Simulation summary

[B3LYP-D4/C-PCM] 1st intermediate of aq. In-As cleavage by HCl (In(OH)2(H2O)-AsH2, cluster model for InAs), 3 further explicit waters, etchant at 1 mol/L, its parts already together, a path on which the metal first binds the new group; at this point: with the bond whole and a new group other than water on the metal: In-As distance (bond to the leaving group) = 2.588 Å, In-Cl distance (new bond) = 2.459 Å, angle between the new bond and the bond to the leaving group = 122 degrees
[B3LYP-D4/C-PCM] second transition state for hydrolysis of the In–As bond in the InAs cluster model InCl2(H2O)-AsH2 in water, 3 further explicit waters, in pure water, hydrolysis; at this point: In-As breaks: In-As distance (bond to the leaving group) = 3.637 Å, magnitude of the imaginary frequency = 64 cm-1